Computed values

PBEsol run on clean Si(001)-(2×1) surface, band of the umbrella of GeH3 bonded to Ge (one mode per cell) at the reacting site after the step GeH4(g) → GeH3* + H* (at neighbouring atoms of two dimers in one row (bare Ge and bare Ge)), 2.4 nm² cell (remark: the product may have lower forms) finished: harmonic wavenumber = 726 cm-1
HSE06 run on Cl on O's site in amorphous InGaZnO4 of low density (5.53 g/cm³), at an O site originally bonded to Ga at 1.87 Å, In at 2.11 Å, In at 2.24 Å, In at 2.42 Å, Fermi level at the conduction band minimum, against ½Cl2 and ½O2 (remark: a learned potential made the glass; not checked against measurements; one site in one model) finished: formation energy (charge -1) = 3.58 eV
r2SCAN + SOC run on Nb₃Be₂ (space group P4/mbm, no. 127) (remark: not checked against measurements) finished: product ρλ of resistivity and mean free path (constant mean free path, along a) = 10.9 ×10⁻¹⁶ Ω m², product ρλ of resistivity and mean free path (constant mean free path, along c) = 7.55 ×10⁻¹⁶ Ω m², product ρλ of resistivity and mean free path (constant mean free path, averaged over directions) = 9.50 ×10⁻¹⁶ Ω m²
r2SCAN+rVV10 run on F-adsorbed Ru(0001) (θ = 1.3 F/nm², initially adsorbate-free surface), reaction F(g) → F(surface), 0.76 nm² cell (remark: this method missed its lab check) finished: mean reaction energy (from zero up to this coverage) = -4.22 eV
rev-vdW-DF2 run on Ni(cyclo[CCHCHCHCH])Cp adsorbed on Al/Ni-terminated NiAl(110) finished: net Bader charge on the adsorbate = -1.04 e, work function change on adsorption (one adsorbate per 1.64 nm²) = -0.70 eV, highest harmonic wavenumber of the adsorbate = 3151 cm-1
PBEsol run on diffusion of the Mo vacancy along the coincidence interface of tetragonal MoSi2(110) with Ru(0001), matched at 7:19 surface cells, rotated by 4.2°, Ru strained by 1.6% and 1.3% (remark: the same calculation in r2SCAN missed its lab check; an idealized interface) finished: segregation energy from the same defect in bulk MoSi2 (negative if bound) = -1.53 eV
transition-state theory on HSE06-D3(BJ)//r2SCAN+rVV10 run on amorphous Si3N4 with 4.3 NH2 and 4.3 NH per nm², reaction Mo(NMe2)4 → MoC8H24N4* (in which the surface's N-Si bond parts; Mo(NMe2)4 = tetrakis(dimethylamido)molybdenum), 1.16 nm² cell, gas at 10 Pa (remark: r2SCAN+rVV10 missed its lab check on sticking probabilities; a structure isn't fully relaxed; its edge-sharing tetrahedra may be unusually reactive; one patch of a glass that a learned potential made; the adsorbed and transition states count from slightly different forms of the surface; the slab has a lower form; with estimated vibrations) finished: log10 of the rate constant of the reaction from the adsorbed state in s⁻¹ (250 °C) = -3.0
HSE06 run on wurtzite GaN, Ga_N, charge +1, spin 3/2, about C3v symmetry, nucleus: Ga with 4 N at 1.92 to 1.96 Å, 4.94 Å from the atom with the most spin, mean of 3 alike (remark: the isotropic part lacks core polarization) finished: isotropic ⁶⁹Ga hyperfine coupling a = 7.28 MHz, axial ⁶⁹Ga hyperfine coupling b (A∥ = a + 2b) = 1.36 MHz
ωB97M-V//PBE0-D3(BJ) run on gas-phase reaction PtCl3 → PtCl2 + Cl (remark: not checked against measurements; spin-orbit coupling is treated only roughly) finished: bond dissociation enthalpy at 298 K = 176.5 kJ/mol, Gibbs energy of reaction at 298 K and 1 bar = 147 kJ/mol, Gibbs energy of reaction at 500 K and 1 bar = 127 kJ/mol, Gibbs energy of reaction at 700 K and 1 bar = 105 kJ/mol
r2SCAN+rVV10//rev-vdW-DF2 run on *CHOH → *COH + *H on TaSi₂(101̄2) (Si-terminated) (remark: not checked against measurements; the surface itself rearranges) finished: reaction energy (each species adsorbed separately) = 0.01 eV
r2SCAN+rVV10 run on (101) surface of α-cristobalite SiO₂ with a single-silanol density of 4.9 nm⁻², Cl atom (in CH4Cl2HfN; bonded to Hf; one of 2 alike) of the adsorbed product of the step O-HfCl3* + MeNH2 → O-HfCl2(NHMe)* + HCl (earlier: HfCl4 binds at O-H and loses Cl as HCl), coverage 0.61 per nm² (remark: the product may have lower forms) finished: bond length Cl-Hf = 2.34 Å, height above the adsorbate-free surface's top heavy atom = 2.8 Å
PBEsol ΔSCF on r2SCAN geometries run on monoclinic HfO₂ (space group P2₁/c, no. 14), (Oᵢ–Zr_Hf) defect complex, charge -2, atom: Zr with 8 O at 2.08 to 2.52 Å, part of the defect (remark: such values missed their lab check, which had only other elements) finished: core-level Zr 3d binding-energy shift (relative to Zr on Hf's site at charge 0) = -0.48 eV
r2SCAN+rVV10 run on antipolar orthorhombic (Pbca) HfO2 with Sc on 3.12% of the cation sites and Nb on 3.12% of the cation sites, stress-free, one quasi-random Hf30ScNbO64 cell finished: effective coordination number of Sc = 6.8, mean bond length of Sc = 2.165 Å, effective coordination number of Hf = 6.8, mean bond length of Hf = 2.133 Å, effective coordination number of Nb = 6.7, mean bond length of Nb = 2.050 Å
r2SCAN+rVV10 run on TiCl₄ on monoclinic ZrO₂(001) after fluorination to 7.5 bridging F per square nanometre, coverage 0.93 per nm², intact (remark: not checked against measurements) finished: adsorption energy (negative if bound) = -1.95 eV
ωB97M-V/C-PCM//B3LYP-D4 run on aqueous cleavage of the Si-O bond of Si(CH3)-O at a corner of the cage Si4O6, whose other corners bear H (a cluster model of a low-k organosilicate) by water (helped by H3PO4), 3 further explicit waters, etchant at 1 mol/L, direct path with no adduct (remark: this method missed its lab check) finished: Gibbs energy of the reactant complex relative to the separated reactants (25 °C) = 26.3 kJ/mol, Gibbs energy of the transition state relative to the separated reactants (Si-O forms, Si-O breaks and 4 H transfers, 25 °C) = 78.4 kJ/mol, Gibbs energy of the product complex relative to the separated reactants (25 °C) = -38.3 kJ/mol
LAK on r2SCAN geometries run on amorphous In-Ga-Zn oxide (In:Ga:Zn = 4:2:3), In atom (bonded to 4 O at 2.03 to 2.11 Å), defect-free, quenched sample 1 (remark: such values missed their lab check, which had only other elements; a learned potential made the glass) finished: quadrupole coupling C_Q of ¹¹⁵In = 363 MHz